Simulation summary

[HSE06] ordered Ga0.125Al0.875N [Cm], H dopant on a N site, ordered alloy, site 4b, coordination 3 Al + 1 Ga, mean host bond length 1.90 Å: closest hydrogen–aluminum distance, charge state -2 = 1.75 angstrom, H displacement from the ideal lattice site, charge state -2 = 1.20 angstrom
[DD-RSH-CAM] CuAu-I Ga0.5Al0.5As, H dopant on an As site, ordered phase of the alloy: closest hydrogen–aluminum distance, charge state 0 = 1.82 angstrom, H displacement from the ideal lattice site, charge state 0 = 1.32 angstrom, closest hydrogen–aluminum distance, charge state -2 = 1.63 angstrom, H displacement from the ideal lattice site, charge state -2 = 1.25 angstrom
[r2SCAN] Al3 N4 Y1 [Cm], H dopant on a N site, ordered alloy, 2a site coordinated by 2 Al and 2 Y at an average distance of 1.99 Å: closest hydrogen–aluminum distance, charge state +2 = 1.81 angstrom, H displacement from the ideal lattice site, charge state +2 = 0.25 angstrom, closest hydrogen–aluminum distance, charge state +1 = 1.71 angstrom, H displacement from the ideal lattice site, charge state +1 = 0.49 angstrom, closest hydrogen–aluminum distance, charge state 0 = 1.69 angstrom, H displacement from the ideal lattice site, charge state 0 = 1.44 angstrom
[r2SCAN] Al1 As1, H dopant on an As site: closest hydrogen–aluminum distance, charge state -2 = 1.62 angstrom, H displacement from the ideal lattice site, charge state -2 = 1.10 angstrom